First-principles data

r2SCAN+rVV10 gives tetragonal MnPt8 (space group I4/mmm) ([100], [001] shear strain component = +4.5%) a density of states within about 0.2 eV of the Fermi level of 0.948 states/eV per atom, a spin polarisation near the Fermi level of 16.08 %, a largest spin moment on one atom of 4.085 μB, an energy relative to the unstrained cell of 11.06 meV/atom and a shear stress of 5.239 GPa.
LDA gives orthorhombic Co4Pd (space group Immm) a density of states within about 0.2 eV of the Fermi level of 1.163 states/eV per atom, a spin polarisation near the Fermi level of -73.47 % and a largest spin moment on one atom of 1.715 μB.
r2SCAN predicts that orthorhombic Pt3Rh (space group Cmmm) has a density of states within about 0.2 eV of the Fermi level of 1.781 states/eV per atom, a mean Fermi velocity of 3.413 10⁵ m/s, a Drude plasma energy (mean over directions) of 7.966 eV and a resistivity times mean free path, ρλ (mean over directions) of 3.713 10⁻¹⁶ Ω m².
r2SCAN+rVV10 gives cubic TaNi5 (space group F-43m) (uniaxial [111] strain of +1.2%) a density of states within about 0.2 eV of the Fermi level of 0.707 states/eV per atom.
rev-vdW-DF2 predicts that 1T-tantalum diselenide (uniaxial [11-20] strain of +0.8%) has a density of states within about 0.2 eV of the Fermi level of 0.540 states/eV per atom, a mean Fermi velocity of 5.037 10⁵ m/s, an energy relative to the unstrained cell of 0.625 meV/atom and a uniaxial stress, positive in tension of 0.999 GPa.
SCAN+rVV10 gives ThSi2-type yttrium disilicide (space group I41/amd) a density of states within about 0.2 eV of the Fermi level of 0.363 states/eV per atom.
optB88-vdW gives orthorhombic V2Nb2CN3 (space group Pmm2) a density of states within about 0.2 eV of the Fermi level of 0.512 states/eV per atom.
r2SCAN predicts that tetragonal LaPdIrGe2 (space group I-4m2) has a density of states within about 0.2 eV of the Fermi level of 0.770 states/eV per atom, a Drude plasma energy (mean over directions) of 3.758 eV, a Drude plasma energy (in the basal plane) of 3.822 eV, a Drude plasma energy (along c) of 3.627 eV, a resistivity times mean free path, ρλ (mean over directions) of 12.86 10⁻¹⁶ Ω m² and a resistivity times mean free path, ρλ (in the basal plane) of 11.83 10⁻¹⁶ Ω m².
rVV10+SOC gives fluorite-type PtAl2 (space group Fm-3m) (+2.4% uniaxial strain along [111], other dimensions held) a density of states within about 0.2 eV of the Fermi level of 0.417 states/eV per atom, a mean Fermi velocity of 9.115 10⁵ m/s, an energy relative to the unstrained cell of 5.551 meV/atom and a uniaxial stress, positive in tension of 4.075 GPa.
PBEsol+U gives LuNiAs (space group P63/mmc) (remark: doubtful) a density of states within about 0.2 eV of the Fermi level of 0.363 states/eV per atom.
r2SCAN+D3(BJ) predicts that tetragonal Ag4Cu2Ga (space group I4/mmm) has a density of states within about 0.2 eV of the Fermi level of 0.258 states/eV per atom.
PBEsol gives trigonal Zr3VIn2C2 (space group P3m1) a density of states within about 0.2 eV of the Fermi level of 0.398 states/eV per atom, a shear modulus (Hill average) of 90.10 GPa, a Young's modulus (Hill average) of 220.4 GPa, an elastic constant C11 of 262.4 GPa, an elastic constant C12 of 70.99 GPa and an elastic constant C13 of 71.95 GPa.